Computed values

## GaAs, Ir replacing Ga, charge 0, spin 1, about Cs symmetry, nucleus: As with 1 Ir at 2.41 Å and 3 Ga at 2.46 to 2.47 Å, 2.41 Å from the atom with the most spin
HSE results
remark: the ground state is unsure; the isotropic part lacks core polarization; in a test radical the isotropic part was over 25% off the all-electron value
smallest-magnitude principal value of the ⁷⁵As hyperfine tensor: 88.6 MHz
⁷⁵As principal hyperfine coupling constant of intermediate magnitude: 94.6 MHz
arsenic-75 hyperfine tensor eigenvalue with the largest absolute value: 146 MHz